First-principles data

transition-state theory on HSE06-D3(BJ)//r2SCAN+rVV10 with a ωB97M-V cluster correction gives the etch step I(g) → I (on the site's own Ge), with the surface's Ge-I parted (the first reaction of I• near the Ge-Si back bond of (*Si)GeI3) on Si(111), with one H on each top Si atom (1.15 nm² cell) (remark: r2SCAN+rVV10 missed its lab check on barriers; a barrierless path may exist; another bond may react more easily; its electronic state is in doubt; semilocal DFT tends to lower or remove radicals' barriers) a log10 of the rate constant of crossing the barrier in s⁻¹ (from the adsorbed state, 25 °C) of -11.5, a log10 of the rate constant of crossing the barrier in s⁻¹ (from the adsorbed state, 250 °C) of -1.1 and a log10 of the rate constant of crossing the barrier in s⁻¹ (from the adsorbed state, 600 °C) of 4.4. dielectric-dependent range-separated hybrid r2SCAN predicts that Se_Sn point defect in unsupported puckered 2D SnSe (remark: the same atoms are lower as another defect; such values missed their lab check) has a transition level above valence band (+2/0) of 0.21 eV, a transition level below conduction band (+2/0) of 1.98 eV and a transition level relative to the vacuum level (+2/0) of -4.87 eV. r2SCAN+rVV10 gives w-ZnSe with a 180° domain wall on (21-30) (IDB*, kink density 1 per 2.5 cells, wall displacement via kink migration, εxx = εyy = +3% with z along the polar axis) (remark: this method missed its lab check) an expansion across the wall of 10 pm. HSE06 on r2SCAN geometries predicts that an O atom (bonded to 4 In; to 3 In without the defect; 3.24 Å from the defect) at interstitial H (charge -1; as H on metal; nearest metals Zn at 1.6 Å, In at 1.9 Å, Zn at 2.4 Å, Zn at 2.7 Å and In at 2.8 Å) in amorphous In-Zn oxide (In:Zn = 1:1) (remark: such values missed their lab check; a learned potential made the glass; usually not the lowest form at this charge) has a quadrupole coupling C_Q of ¹⁷O of 3.80 MHz. PBEsol on rescaled r2SCAN geometries predicts that the Al_Rh + O_i defect complex in Rh (space group Fm-3m, no. 225) (separated by 4.18 Å, 1 host atom adjacent to both, 4 Rh around O, 108-site supercell) (remark: not checked against measurements; the interaction reaches far, so further shells and periodic images may matter) has a binding energy (positive if they attract) of 0.098 eV. harmonic transition-state theory on RPBE//rev-vdW-DF2 predicts that the reaction Al(CH3CH(CH2)CH3)3Cl* + ScCp2* → Sc(CH3CH(CH2)CH3)Cp2* + Al(CH3CH(CH2)CH3)2Cl* on Al/Sc-terminated Al3Sc(111) (remark: a pose with a barely broken bond is lower) has a log10 of the backward rate constant in s⁻¹ (300 °C, per site at unit coverages) of -3.3. CCSD(T)//ωB97X-D3(BJ) predicts that gaseous TiCpH2 (name: (cyclopentadienyl)dihydridotitanium) (remark: not checked against measurements) has a vertical ionization energy of 7.43 eV, an adiabatic ionization energy (the cation is rearranged) of 6.51 eV, a vertical electron affinity of 0.61 eV, an adiabatic electron affinity of 0.84 eV and an anion vertical detachment energy of 1.01 eV. RPBE predicts that a lone Ru adatom on the Si-alloyed Ta(110) surface, with Si in 25% of top-layer sites (remark: the same calculation in r2SCAN+rVV10 missed its lab check on metal adatoms; the added element's arrangement is assumed) has an adsorption energy from the free atom (negative if bound) of -6.487 eV. r2SCAN on HSE06 geometries gives As at the Si position complexed with Al at the Si position in low quartz (SiO2) (charge -1, spin 1/2, about C1 symmetry, nucleus: O with 1 Si at 1.61 Å and 1 As at 1.84 Å, 1.84 Å from the atom with the most spin) (remark: this charge is never the stable one) a quadrupole coupling eQVzz/h of ¹⁷O of -5.58 MHz and a net spin on the atom (in its Voronoi cell) of 0.218 electrons. DFT (PBEsol) predicts that a 6-atom Mo cluster on bare WC(0001), ending in W (unreacted with the surface) (remark: the same calculation in r2SCAN+rVV10 missed its lab check; a larger cell may hold a lower, longer shape) has an energy of the heaped or upright form less the flat-lying form of 0.69 eV. r2SCAN+rVV10//rev-vdW-DF2 gives dissociation of adsorbed cyclo[CH2CH2CH2CH2CH2] into cyclo[CH2CH2CH2CH2CH]* and H* on Ru(10-15) (remark: the same calculation in rev-vdW-DF2 missed its lab check) an activation barrier from the adsorbed reactant of 0.18 eV and an energy of the transition state relative to the gas-phase reactant of -0.86 eV. r2SCAN meta-GGA gives a substitutional fluorine impurity (F_O) in low-density (4.75 g cm⁻³) amorphous InGaZnO4 (Fermi level at the conduction band edge, reference states ½F2 and ½O2, oxygen site with original nearest neighbors Ga (1.81 Å) and In (2.05, 2.21 Å)) (remark: a learned potential made the glass; not checked against measurements; one site in one model; may include the glass's own relaxation) a formation energy (charge +1) of -0.44 eV and a formation energy (charge -1) of 0.40 eV. ωB97M-V/SMD//B3LYP-D4 predicts that the second intermediate in the aqueous cleavage of the Si-N bond of Si(NHSiH3)2F-NHSiH3 (a cluster model of silicon nitride) by H2O2 (keeping its O-O bond) (3 further explicit waters, etchant at 1 mol/L, associative path; at this point: adduct) has a Si-N Wiberg bond order (bond to the leaving group) of 0.78, an intrinsic atomic orbital charge on the central Si of 1.78 e, an intrinsic atomic orbital charge on the leaving N of -1.17 e and a Si-O Wiberg bond order (new bond) of 0.53. harmonic transition-state theory on optB88-vdW//rev-vdW-DF2 predicts that the conversion of SiF* + H* to HF* + Si* over PtSi(011) with Si termination (b the shortest axis, c the longest) (remark: the same calculation in rev-vdW-DF2 missed its lab check on barriers) has a log10 of the forward rate constant in s⁻¹ (200 °C, per site at unit coverages) of -8.2, a log10 of the forward rate constant in s⁻¹ (300 °C, per site at unit coverages) of -4.5, a log10 of the forward rate constant in s⁻¹ (400 °C, per site at unit coverages) of -1.9 and a log10 of the backward rate constant in s⁻¹ (300 °C, per site at unit coverages) of 11.4. HISS gives an O vacancy near the interface of amorphous HfO2 on amorphous InGa3Zn2O8 (6.3 Å into the amorphous InGa3Zn2O8 from interface 2, at a site bonded to 3 Ga + 1 Zn) (remark: one site in one model; a metastable level in HSE06; the same calculation in HSE06 missed its lab check) a transition level above valence band of amorphous InGa3Zn2O8 (+1/0) of 2.41 eV. optB88-vdW//rev-vdW-DF2 gives the reaction CHNH2* → NH2* + CH* on Mo(111) (remark: the same calculation in rev-vdW-DF2 missed its lab check) an activation barrier from the adsorbed reactant of 0.47 eV.